HSE06 run on interstitial-type H defect near the interface of a monoclinic HfO₂(001) layer on non-crystalline SiO₂, 0.9 Å into the amorphous SiO2 from interface 1, bonded to 1 O at charge +1, bonded to 1 Si at charge -1 (remark: one site in one model; a metastable level; the H stays a proton, with its electrons on the stack's own atoms; this method missed its lab check) finished: thermodynamic transition level ε(0/-1) referenced to the valence band maximum of monoclinic HfO₂ = 2.77 eV, (0/-1) trap depth below the conduction band of monoclinic HfO₂ (EC − ET) = 2.91 eV, (0/-1) charge transition level above the VBM of amorphous SiO₂ = 3.31 eV, (0/-1) charge transition level below the CBM of amorphous SiO₂ = 4.16 eV